Simulation summary

compound  space group  case  functional  remark  result
cobalt disilicide  #225  added Sn atom, in a Si site, the original Si pushed off it  PBEsol + defect scattering theory  not checked against measurements; less reliable, as a host atom has left its site  residual resistivity in the dilute limit 17.3 μΩ cm per at.%
AuAl  #11  rearranged defect that started as N on the Au site, initial position: Au(2e), nearest Al at 2.59 Å, β = 92°  LAK + defect scattering theory  not checked against measurements; a host atom left its site as it relaxed  residual resistivity in the dilute limit (averaged over directions) 28.9 μΩ cm per at.%
zirconium disilicide  #63  Cl on Si's site near Si on Zr's site  PBEsol + defect scattering theory  not checked against measurements; less reliable, as a host atom has left its site; another form has nearly the same energy  residual resistivity in the dilute limit (averaged over directions) 103 μΩ cm per at.%